compound	space group	theory	remark	bulk modulus B [GPa]
Ti5NbN6	P-3m1	PBEsol	-	306
CaRhSn	P4/nmm	PBEsol	-	65
RbK3Na2Sb2	P3m1	MACE-MPA-0 (machine-learned potential)	-	13
Mg2CdZn3Te6	P3m1	MACE-MPA-0+D3(BJ) (machine-learned potential)	-	46
BaHfSb2	R-3m	PBEsol	-	55
MgZrPdAg	F-43m	PET-OMAD-S (machine-learned potential)	-	111
SrAu2AgZn2	P-3m1	MACE-MPA-0 (machine-learned potential)	-	57
SnPbGe2	P3m1	PBEsol	-	47
Pb5CdSe3Te3	P3m1	GFN1-xTB (tight binding)	-	74
LaPtZnAl2	I4mm	HSE06	-	90
Li2BiSbTe4	P2/m	PBEsol	-	35
RbSnS2F	P2_1/m	PET-MAD-S 1.6 (machine-learned potential)	-	25
Mg2AgInSe4	I-42m	PET-OMAD-S (machine-learned potential)	-	48
MgScSe2	R-3m	PBEsol	-	74
HfMoGe2	Imm2	PET-OMat-S (machine-learned potential)	-	132
K2H2S	I4/mmm	PBEsol	-	21
Cd2Sc3InO8	R-3m	PBEsol	-	149
Li3LuBr6	R3	SevenNet-l3i5 (machine-learned potential)	-	19
BiSbGeO5	Cm	PBEsol	-	62
PbAg2S2	P-3m1	PET-MAD-S 1.6 (machine-learned potential)	-	60
La2RuCu3	R-3m	PBEsol	-	108
AuNi5Sn2	I4/mmm	SevenNet-l3i5 (machine-learned potential)	-	141
Ca2FeO3	Immm	HSE06	doubtful	117
Fr2TlGaCl6	Fm-3m	PET-MAD-S 1.6+D3(BJ) (machine-learned potential)	-	25
MgCdZn2Se4	I-42m	MACE-MPA-0+D3(BJ) (machine-learned potential)	-	54
Cs2Na2Mg4As3P	I4mm	PBEsol	-	22
Ti3ReNi2	P4/mmm	HSE06	-	195
IrGe2	Pnnm	HSE12s	-	162
CaY3Pt4Cd2	C2	PBEsol	-	106
Ga2AlAsSe3	Cm	PBEsol	-	41
Be3ZnSe3Te	Pm	PBEsol	-	69
Sc2O2Te	P-3m1	SevenNet-0 (machine-learned potential)	-	82